First-principles data

* a-WO$_3$ surface (4.1 OH nm⁻²) representing the native oxide of tungsten, reaction MoCl5 → MoCl4* + Cl* at a full inhibitor layer of bis(dimethylamino)dimethylsilane (bound by SiMe2(NMe2)2 + 2 H* → SiC4H13N* + C2H7N; 2.0 per nm²), less one molecule per cell,, supercell area 1.46 nm², p$_{gas}$ = 10 Pa: transition-state theory on optB88-vdW//r²SCAN+rVV10 (remark: not checked against measurements; an unconfirmed saddle; one patch of a glass that a learned potential made; the product can fall back, so it assumes a further step that takes 1 s; with estimated vibrations) log10 of the net turnover frequency in s⁻¹ at 250 °C, neglecting competing reactions -5.0, log10 of the net turnover frequency in s⁻¹ at 400 °C, neglecting competing reactions -4.1, log10 of the net turnover frequency in s⁻¹ at 550 °C, neglecting competing reactions -5.5
* a-Ga$_2$O$_3$, O atom (bonded to 3 Ga at 1.83 to 1.89 Å), sample 4, generated by quenching, no defect introduced: r²SCAN (remark: such values missed their lab check; a learned potential made the glass) nuclear quadrupole coupling constant C_Q of ¹⁷O 6.57 MHz, quadrupole asymmetry parameter η 0.14
* KRh2P2 (I4/mmm), r2SCAN structure: HSE resistivity–mean free path product for transport along a, constant-λ approximation 17.3 ×10⁻¹⁶ Ω m², (ρ₀λ)_c, constant mean free path 306 ×10⁻¹⁶ Ω m², resistivity-mean free path product ρλ in the constant-λ approximation (from the orientationally averaged conductivity) 25.2 ×10⁻¹⁶ Ω m²
* the reaction cyclo[CCHCHCHCH]* → CHCHCHCHC* on Ir(211): rev-vdW-DF2 C–C distance at the transition state (breaking bond) 2.01 Å, imaginary frequency of the transition state (magnitude, rigid slab) 393 cm⁻¹, q$_{Bader}$(ads) at the TS -0.47 e, zero-point energy contribution to the forward activation barrier -0.05 eV
* Bi2Te3-type indium sesquitelluride (R-3m), r2SCAN-optimized geometry: HSE (remark: without dispersion, so weakly bound layers or chains may lie too far apart) ballistic conductance per unit area across the (0001) plane 0.127 ×10¹⁵ S/m², ballistic conductance per unit area across the (10-10) plane 0.0738 ×10¹⁵ S/m², ballistic conductance per unit area across the (11-20) plane 0.0734 ×10¹⁵ S/m², ballistic conductance per unit area across the (10-11) plane 0.0751 ×10¹⁵ S/m²
* one Cu atom on suspended single-layer 1H-MoTe$_2$ with two vertically aligned Te vacancies, one per face, as adsorbed: r²SCAN+rVV10 (remark: this method missed its lab check) out-of-plane distance from the centre plane of the sheet 1.94 Å
* bare anatase TiO2(101), surface Ti atom (bonded to 5 O, and to Cl of the adsorbate; 0.5 Å below the adsorbate-free surface's top heavy atom; one of 3 alike) beside the adsorbed product of the step HfCl3* → HfCl2* + Cl* (earlier: HfCl4 dissociates at its bond to Cl), coverage 0.86 per nm²: HSE06 ΔSCF on r²SCAN+rVV10 geometries (remark: its lab check passed, but had no case like this; its calibration, in a metal, may not carry over; the product may have lower forms; less sure for a transition metal in a compound) Ti 2p3/2 XPS binding energy referred to the vacuum level of the surface before adsorption and calibrated to a single measured peak 463.33 eV
* substrate-free Hf$_{0.5}$Zr$_{0.5}$O$_2$ film 6 cation layers thick, cut parallel to the (001) plane of the monoclinic P21/c crystal, alternating Hf and Zr planes, 2 O replaced by NH per 27 Å² cell on each surface: PBEsol on r²SCAN+rVV10 geometries (remark: not checked against measurements) γ$_{surf}$ (mean of both faces, relative to the crystal and free NH3 and H2O at 0 K) 2.7 J/m2, relative energy (references: monoclinic P21/c bulk, free NH$_3$ and free H$_2$O, 0 K) 754.4 meV per cation, energy of the parent bulk crystal relative to the bulk monoclinic (P21/c) phase 0.1 meV per cation, ΔE$_{rxn}$ of the bare slab with NH$_3$, evolving H$_2$O, per O exchanged for NH (negative if exothermic) 0.918 eV
* amorphous oxide of In and Ga in the atomic ratio 3:1, O atom (bonded to 3 In and 1 Ga at 1.89 to 2.27 Å), sample 1, generated by quenching, no defect introduced: r²SCAN (remark: such values missed their lab check; a learned potential made the glass) nuclear quadrupole coupling constant C_Q of ¹⁷O 2.92 MHz, quadrupole asymmetry parameter η 0.71
* clean (111) facet of Cu, reaction [C4H10N]* + Hf(NMe2)4 → NMe2* + [C4H10N]Hf(NMe2)3 (Hf(NMe2)4 = tetrakis(dimethylamido)hafnium) at a full inhibitor layer of butylamine (bound by BuNH2 → C4H10N* + ½ H2; 6.1 per nm²), supercell area 1.48 nm², p$_{gas}$ = 10 Pa: transition-state theory on optB88-vdW//r²SCAN+rVV10 (remark: not checked against measurements; a surface atom is drawn up, over an unknown barrier; an inhibitor lifts off the surface, over an unknown barrier; from a constrained structure, not a true saddle; includes a rearrangement of the surface; the final products' energy is unknown; the top may be a constrained point on the way into the layer; with estimated vibrations) log10 of the net turnover frequency in s⁻¹ at 150 °C, neglecting competing reactions -33.2, log10 of the net turnover frequency in s⁻¹ at 250 °C, neglecting competing reactions -27.9, log10 of the net turnover frequency in s⁻¹ at 350 °C, neglecting competing reactions -24.3
* gaseous CH2CHC(O)CHCHCCH: PBE0-D3(BJ) dipole moment (magnitude) 2.55 D, HOMO energy -7.52 eV, computed energy gap between the HOMO and LUMO 4.79 eV, zero-point energy 275.0 kJ mol⁻¹, entropy S°(T) at T = 298 K 371 J/(mol K)
* CH$_3$Br_ads on molybdenum (110): r²SCAN+rVV10//rev-vdW-DF2 (remark: the same calculation in rev-vdW-DF2 missed its lab check) adsorption energy (negative values indicate binding) -1.03 eV, formation energy taking CH$_4$(g), HBr(g) and H$_2$(g) as reference states -0.18 eV
* ferroelectric orthorhombic zirconium oxide, interstitial Mg atom (Mg$_{\mathrm{i}}$): DD-RSH-CAM (remark: the carriers may be the host's own; a lower state may be missing; a further charge may be stable; this method missed its lab check) maximum stable charge state 2 e, lowest thermodynamically stable charge state 0.00 e
* silicon (100)-(2×1) with a single chlorine on each dimer atom, after 0.8 Cl per nm² are replaced by fluorine, 1.18 nm² supercell: r²SCAN+rVV10 number of broken back bonds per cell 0.0
* polar orthorhombic ZrO$_2$ whose cation sites are 6.25% Y and 3.12% Ti, with 1.56% of the O sites vacant to compensate, zero stress, single Zr$_{29}$Y$_2$TiO$_{63}$ SQS, single domain, axis 1 ∥ long axis, axis 3 ∥ P (fluorite reference): HSE (remark: not checked against measurements; functionals disagree widely) piezoelectric modulus e$_{33}$ -2.66 C/m²
* Al$_2$NNb$_3$ (P4$_1$32), r2SCAN-optimized geometry: HSE ballistic conductance per unit area across the (001) plane 0.169 ×10¹⁵ S/m², ballistic conductance per unit area across the (110) plane 0.173 ×10¹⁵ S/m², ballistic conductance per unit area across the (111) plane 0.175 ×10¹⁵ S/m²
* gas-phase dissociative ionization e⁻ + BMe(OMe) → BMe + OCH3⁺ (rearranged) + 2 e⁻: r²SCAN-D4//ωB97X-D3(BJ) (remark: not checked against measurements) thermochemical threshold at 0 K 12.31 eV
* gas-phase reaction V(NtBu)F3 → V(NtBu)F2 + F: a collision-limit estimate on ωB97M(2)//PBE0-D3(BJ) (remark: not checked against measurements) upper bound on log10(k∞/s⁻¹) at 200 °C -38.6, upper bound on log10(k∞/s⁻¹) at 300 °C -28.7, upper bound on log10(k∞/s⁻¹) at 400 °C -21.7
* alpha-quartz SiO2 (P3221), B on Si's site next to C on O's site, charge 0, spin 1/2, about C1 symmetry, nucleus: O with 1 B at 1.36 Å and 1 Si at 1.62 Å, 2.55 Å from the atom with the most spin: r²SCAN on HSE06 geometries ¹⁷O NQCC -5.07 MHz, ∫(ρ↑ − ρ↓) dV over the atom's Voronoi cell 0.021 electrons
* CuAu-I ordered In$_{0.5}$Ga$_{0.5}$As (P-4m2), antisite As on the In sublattice (AsIn), In and Ga in alternate (001) planes (the real alloy is mostly random), charge +2, atom: In with 4 As at 2.61 to 2.68 Å, 4.2 Å from the defect: r²SCAN ΔSCF (remark: such values missed their lab check, which had only other elements; one k-point can split like atoms by about 0.3 eV) binding-energy shift of the In 3d photoemission peak from its position in the defect-free material 0.46 eV, initial-state contribution to the In 3d core-level shift relative to the perfect crystal 0.47 eV, core-hole screening component of the indium 3d XPS chemical shift vs. the defect-free crystal -0.01 eV
* aluminium arsenide, interstitial Cu atom (Cu$_{\mathrm{i}}$): r²SCAN with HSE06 band edges (remark: a lower state may be missing; a charge may not be stable) lowest thermodynamically stable charge state -1 e
* parkerite-type Bi$_2$Ni$_3$Se$_2$, r²SCAN geometry, cell setting with c < b < a: r²SCAN + Boltzmann transport with a constant relaxation time (remark: this method missed its lab check on Hall coefficients for a constant mean free path) ordinary Hall coefficient R$_0$ in the weak-field limit at 295 K, averaged over directions (negative for electron-like carriers) 3.62 ×10⁻¹⁰ m³/C
* gaseous MoCl4: r²SCAN-D4//PBE0-D3(BJ) broken-symmetry (BS) singlet energy referenced to the triplet 39.8 kJ mol⁻¹
* indium gallium zinc oxide (P2/m), In self-interstitial (In$_{\mathrm{i}}$), Ga and Zn ordered in rows, charge +3, on the In site with 6 O at 2.17 to 2.23 Å, atom: In with 5 O at 2.03 to 2.20 Å and 1 Zn at 2.90 Å, part of the defect: r²SCAN ground-state Bader charge of In 1.89 e
* amorphous oxide of In and Ga in the atomic ratio 1:2, Ga atom (bonded to 5 O; to 6 O without the defect; 3.96 Å from the defect) at an O vacancy holding one H (charge -1; as H on metal; the missing O was bonded to 2 In and 1 Ga; nearest metals Ga at 1.5 Å, In at 2.0 Å, In at 2.4 Å, Ga at 3.0 Å and Ga at 3.4 Å): LAK on r²SCAN geometries (remark: such values missed their lab check; a learned potential made the glass; metals trap two of the electrons, and in HSE06 such forms are almost never as stable as charge +1) C_Q(⁷¹Ga) 25.3 MHz
* gas-phase reaction GaMe2Et → GaMeEt + Me: ωB97M-V//PBE0-D3(BJ) (remark: not checked against measurements) BDE at 298 K 316.7 kJ mol⁻¹, ΔG$_{rxn}$ at 298 K and 1 bar 272 kJ mol⁻¹, ΔG$_{rxn}$ at 500 K and 1 bar 240 kJ mol⁻¹, ΔG$_{rxn}$ at 700 K and 1 bar 208 kJ mol⁻¹
* chromium–niobium neutral-atom pair in isolation, lowest state found, E(AB) − E(A) − E(B): scalar-relativistic MP2 (remark: not checked against measurements; less sure, as one determinant describes the pair poorly; far from CCSD(T), as second order isn't enough) E$_{int}$ at R = 1.4 Å -1.127 eV, E$_{int}$ at R = 1.5 Å -7.565 eV, E$_{int}$ at R = 1.6 Å -11.24 eV
* In-Ga-Zn oxide (amorphous, 10:1:1 metal atomic ratio), 60 In atoms, sample 1, generated by quenching, no defect introduced: r²SCAN (remark: not checked against measurements; a learned potential made the glass) mean initial-state In 1s BE shift of the 30 atoms with 5 O nearest neighbors (vs. the overall In mean) 0.12 eV, mean initial-state In 1s BE shift of the 29 atoms with 6 O nearest neighbors (vs. the overall In mean) -0.13 eV
* the aqueous equilibrium [LaF4(H2O)3]⁻ + F⁻ ⇌ [LaF5]²⁻ + 3 H2O: ωB97M-V/SMD//B3LYP-D4 with no outer waters (remark: this method missed its lab check; the method's mean absolute error on like measurements is 8.1 log units) log K for binding at 25 °C 11.0, standard reaction Gibbs energy at 25 °C -62.7 kJ mol⁻¹
* vanadium–barium neutral-atom pair in isolation, lowest electronic state found, classical scattering, repulsive part of the potential, vs. center-of-mass energy: scalar-relativistic PBE0 (remark: not checked against measurements) diffusion cross section at 100 eV 4.59 Å², diffusion cross section at 300 eV 2.84 Å², diffusion cross section at 1000 eV 1.48 Å², diffusion cross section at 3000 eV 0.774 Å²
* dissociative electron attachment to gas-phase B(NH$_2$)$_2$ forming NH$_2$⁻ and B(NH$_2$): PBE0-D3(BJ)//ωB97X-D3(BJ) (remark: not checked against measurements) thermochemical threshold at 0 K 3.62 eV
* Si(100)-(2×1) surface with two H per dimer (one on each atom) versus an amorphous SiO$_2$ surface with 4.1 OH sites per nm², initial uptake of MoO2Br2 with no inhibitor, 10 Pa precursor partial pressure: transition-state theory on r²SCAN+rVV10 (no better than guessing on published processes) (remark: this method missed its lab check on sticking probabilities; first steps on ideal surfaces, not a film's selectivity; one patch of a glass that a learned potential made; the limits are for a further step that takes 1 s or no time; the slab has a lower form; this approach missed its lab check on selectivity) log10 relative uptake rate (H-terminated Si vs. SiO$_2$, 250 °C, lower limit) -7.8, log10 relative uptake rate (H-terminated Si vs. SiO$_2$, 400 °C, lower limit) -6.1, log10 relative uptake rate (H-terminated Si vs. SiO$_2$, 550 °C, lower limit) -6.5, log10 uptake rate ratio (H-terminated Si/SiO$_2$, 250 °C, upper bound) -3.9, log10 uptake rate ratio (H-terminated Si/SiO$_2$, 400 °C, upper bound) -2.9, log10 uptake rate ratio (H-terminated Si/SiO$_2$, 550 °C, upper bound) -2.3